According to PBEsol, the CaInO2Cl(100) surface in C2/m (16.2 Å film) has a calculated min. direct gap of 2.079 eV.

According to r2SCAN+rVV10, the BaAlSnH(11-20) surface in P3m1 (6.9 Å film) has a calculated min. direct gap of 0.581 eV.

According to r²SCAN, the K2AgAuS2(010) surface in C2/m (12.6 Å film) has a calculated min. direct gap of 2.493 eV.

According to HISS, Hf2PtS3Se3 in Cm has a calculated min. direct gap of 1.953 eV and a directional harmonic mean hole mass ⟨1/mh*⟩⁻¹ of 0.387 m_0.

According to HSEsol, Sr4O3F2 in C2/m has a calculated min. direct gap of 4.712 eV.

At the HISS level, the ScSe2(001) surface in C2/m (10.4 Å film) shows a calculated min. direct gap of 2.436 eV.

At the BEEF-vdW level, a sheet of Sn3ZnO4 in Amm2 (1 layer) shows a calculated min. direct gap of 2.415 eV.

At the HSE06 level, the YSc2N3(100) surface in P21/m (11.3 Å film) shows a calculated min. direct gap of 1.016 eV.